{"compound": "Mg2Cd2Se3Te", "space_group": "Cm, #8", "system": "(001) biaxial strain, ε = -1.2%", "method": "PBE", "average volume per atom [Å³ per atom]": 29.7}
{"compound": "TiGe", "space_group": "P63/mmc, #194", "method": "PBE", "lowest ω_opt(Γ) (< 0 if imaginary) [cm-1]": 100.7}
{"compound": "RbFeTe2", "space_group": "C2/c", "system": "on the lattice of KFeTe2", "method": "PBE", "magnetization M [μB per atom]": 0.00}
{"compound": "Ge2Ga2Te5", "space_group": "P-3m1, #164", "method": "r2SCAN", "density of states within about 0.2 eV of the Fermi energy [states/eV per atom]": 0.337}